Calculated properties

HSE06-D3(BJ)//r²SCAN+rVV10 gives the etch step *OH + *OH → *O + H2O(g) (H2O forming from OH and a neighbouring OH; once the site has reacted with 2 HCl) on bare anatase TiO2(101) (1.16 nm² cell) (remark: not checked against measurements) a ΔE<sub>des</sub> of the gaseous product of 0.69 eV.
PBEsol ΔSCF on HSE06 geometries gives an O atom (bonded to 2 Si at 1.59 to 1.60 Å with an angle of 147°; 3.1 Å into the amorphous SiO2 from the Si/SiO2 interface at the channel's lower face) in a stack of lanthanum-doped HfO<sub>2</sub>/SiO<sub>2</sub> on (001) silicon (remark: atoms' shifts narrowly missed their lab check; one small model of the interface) a ΔE<sub>B</sub>(O 1s) relative to the average inside the amorphous SiO<sub>2</sub> on the upper channel face of -0.15 eV, an O 1s initial-state shift with respect to the average binding energy in the interior of the amorphous SiO<sub>2</sub> on top of the channel of -0.30 eV and a final-state (FS) part of the oxygen 1s photoemission shift, measured from the average line inside the amorphous SiO<sub>2</sub> atop the channel of 0.15 eV.
PBE0-D3(BJ) predicts that gaseous Ga(NEtMe)3 has a minimum Ga-N distance from the central atom to a ligand of 1.817 Å, a longest Ga-N bond length, centre to ligand of 1.830 Å, an intrinsic atomic orbital partial charge on the central gallium of 0.92 e and a central-atom Ga charge from Bader charge analysis of 1.67 e.
DFT-PBEsol predicts that the Ir adatom on fcc Ir(331) (ideal cut) (remark: not checked against measurements) has a formation energy with respect to the bulk of 0.85 eV.
DFT-PBEsol predicts that the band of the antisymmetric C-H stretch of CH3 bonded to N (the higher in wavenumber of 2 such; 3 modes per cell) at the reacting site after the step N-H* + SiMe2(NMe2)2 → N-SiMe(NMe2)2* + CH4 on β-Si<sub>3</sub>N<sub>4</sub>(0001) with surface densities of 6.0 nm⁻² for NH<sub>2</sub> and 6.0 nm⁻² for NH (simulation cell of 1.5 nm²) (remark: such values missed their lab check in r2SCAN+rVV10; the product may have lower forms) has an intensity-weighted band centre (harmonic) of 3018 cm⁻¹.
harmonic transition-state theory on rev-vdW-DF2 gives the dissociation of adsorbed NH<sub>2</sub>NH into adsorbed NHNH and H on the Hf/N-terminated HfN(100) surface (remark: this method missed its lab check on barriers; the program warned about an electronic state) a log10 of the forward rate constant in s⁻¹ at 200 °C of 3.6, a log10 of the forward rate constant in s⁻¹ at 300 °C of 5.1, a log10 of the forward rate constant in s⁻¹ at 400 °C of 6.3 and a 300 °C reverse rate constant per site at unit coverages, log10(k/s⁻¹) of 1.2.
HSE06-D3(BJ)//r²SCAN+rVV10 gives the reaction Ge2H6(g) → Ge2H5* + H* (dissociative adsorption) at two neighbouring atoms of a step's edge (bare Si and bare Si) on otherwise hydrogen-covered silicon (001)-(2×1) surface with SB steps in the nonrebonded configuration (surface supercell of 4.73 nm²) (remark: not checked against measurements) an adsorption energy prior to reaction, negative for binding of -0.57 eV and a reaction energy relative to the separated reactants of -2.85 eV.
HISS gives the N_O defect in amorphous In<sub>2</sub>O<sub>3</sub> (O site, d(In–O) = 2.09, 2.14, 2.17 Å in the defect-free cell, E<sub>F</sub> = E<sub>CBM</sub>, chemical potentials from ½N<sub>2</sub> and ½O<sub>2</sub>) (remark: a learned potential made the glass; not checked against measurements, and a related check on crystals missed; one site in one model) a formation energy at charge +1 of 4.76 eV and a formation energy at charge -1 of 4.29 eV.
PBEsol on r²SCAN geometries predicts that slip by 1/2[1-10] on (110) in TiC (space group Fm-3m) (under 3% compressive strain along the plane's normal, counting the work against that constant stress) (remark: not checked against measurements) has an unstable stacking-fault energy, relaxed only along the normal of 3336 mJ/m².
optB88-vdW//rev-vdW-DF2 predicts that the reaction Ru(acac)2(CO)2* → Ru(acac)(CO)2* + acac* on Ru(0001) precovered with 1.3 acac per nm² (1.59 nm² cell, acac: acetylacetonate) (remark: the same calculation in rev-vdW-DF2 missed its lab check on clean surfaces' barriers; the barrier may be too high, as the path starts above the reactants' lowest state; the saddle is mainly another motion than the bond's breaking) has a forward barrier E<sub>a</sub>,fwd, referenced to the adsorbed reactant of 1.10 eV.
DFT-HSE06 predicts that H interstitial close to the Si(001)/Si<sub>4</sub>O<sub>5</sub>N<sub>2</sub> interface (0.9 Å into the Si from interface 2, bonded to 1 N at charge +1, bonded to 1 Si at charge -1, Fermi level at the VBM of Si, against H2 molecules) (remark: one site in one model; not checked against measurements) has a formation energy of the defect with charge q = +1 of 0.08 eV and a formation energy of the defect with charge q = 0 of 1.42 eV.
DD-RSH-CAM predicts that the point defect Cl<sub>i</sub> in FeSi-type ruthenium monosilicide (remark: a lower state may be missing; this method missed its lab check) has a most positive stable charge state of 1 e and a minimum stable charge state of 0.00 e.
transition-state theory on r²SCAN+rVV10 (no better than guessing on published processes) predicts that the initial uptake of RuO4 after the inhibitor aniline (100 Pa; a layer with a one-molecule gap in each cell wherever it stays) on clean (0001) surface of ruthenium in comparison with amorphous SiO<sub>2</sub> bearing 4.1 OH per square nanometer (partial pressure of the precursor: 10 Pa) (remark: this method missed its lab check on sticking probabilities; first steps on ideal surfaces, not a film's selectivity; one patch of a glass that a learned potential made; the limits are for a further step that takes 1 s or no time; the slab has a lower form; this approach missed its lab check on selectivity; uptake on Ru(0001) may be too high) has a lower estimate of log10 of the relative uptake rate, Ru(0001) vs. SiO<sub>2</sub>, at T = 150 °C of 11.3, a lower estimate of log10 of the relative uptake rate, Ru(0001) vs. SiO<sub>2</sub>, at T = 250 °C of 10.0, a lower estimate of log10 of the relative uptake rate, Ru(0001) vs. SiO<sub>2</sub>, at T = 350 °C of 9.1, an upper estimate of log10 of the uptake rate on Ru(0001) relative to SiO<sub>2</sub> at 150 °C of 23.4, an upper estimate of log10 of the uptake rate on Ru(0001) relative to SiO<sub>2</sub> at 250 °C of 22.0 and an upper estimate of log10 of the uptake rate on Ru(0001) relative to SiO<sub>2</sub> at 350 °C of 21.1.
DFT-r2SCAN predicts that an O atom (bonded to 1 In and 2 Zn; 1.63 Å from the defect) at interstitial H (charge -1; as a hydroxyl; nearest metals In at 2.4 Å, Zn at 2.5 Å, Ga at 2.6 Å, Zn at 2.9 Å and In at 3.0 Å) in amorphous form of InGaZnO<sub>4</sub> (remark: not checked against measurements; a learned potential made the glass; the structure isn't a minimum in HSE06; it may ionize in a larger cell; metals trap two of the electrons, and in HSE06 such forms are almost never as stable as charge +1; without the cell's charged background, about 0.2 eV higher per unit of positive charge; with the core hole its sign may differ) has an initial-state O 1s core-level binding energy shift relative to the O average in the defect-free film of -0.41 eV and an initial-state chemical shift of the O 1s XPS binding energy from the same atom's defect-free value of 0.31 eV.
DFT-r2SCAN gives a Ga atom (bonded to 4 O; 3.59 Å from the defect) at an O vacancy (charge 0; the missing O was bonded to 1 In and 3 Zn; nearest metals Zn at 1.5 Å, Zn at 1.7 Å, In at 1.9 Å, Zn at 2.5 Å and Zn at 3.6 Å) in amorphous indium gallium zinc oxide with an atomic ratio of In:Ga:Zn = 1:1:4 (remark: not checked against measurements; a learned potential made the glass; with the core hole its sign may differ) an initial-state Ga 1s core-level binding energy shift relative to the Ga average in the defect-free film of -0.56 eV and an initial-state chemical shift of the Ga 1s XPS binding energy from the same atom's defect-free value of 0.00 eV.
HSE06 on r²SCAN+rVV10 geometries gives a free-standing (100) film of 3 cation layers cut from monoclinic (P21/c) ZrO2 (bare) (remark: not checked against measurements; the k-mesh can miss a band edge) a bulk-based electron affinity of the surface with the higher vacuum level of 3.47 eV and an electron affinity from the bulk CBM at the surface with the lower vacuum level of 2.23 eV.